Computed values

| Crystal | Symmetry | Functional | Calculated minimum vertical gap between the valence and conduction bands [eV] |
|---|---|---|---|
| Ce3(BO3)S3 | P-1 | HSE06 | 2.15 |